## [Cr(C₂H₃O₂)(H₂O)₅]²⁺(aq), octahedral, quartet, ligand bound by 1 carboxyl O; ligand, in any protonation state: acetate
ωB97M-V/SMD//B3LYP-D4 with no outer waters results
intrinsic atomic orbital partial charge on chromium: 1.59 e
intrinsic atomic orbital charge on the acetate ligand: -0.53 e
average IAO charge per water ligand: 0.19 e
charge of the most positive hydrogen atom in the intrinsic atomic orbital basis: 0.452 e
unpaired spin population on the Cr atom: 2.94

## [CrCl₂(H₂O)₄]+ in aqueous media, octahedral coordination, spin quartet
ωB97M-V/SMD//B3LYP-D4 with no outer waters results
intrinsic atomic orbital partial charge on chromium: 1.42 e
mean partial charge per chlorine ligand in the intrinsic atomic orbital basis: -0.59 e
average IAO charge per water ligand: 0.19 e
charge of the most positive hydrogen atom in the intrinsic atomic orbital basis: 0.446 e
unpaired spin population on the Cr atom: 2.93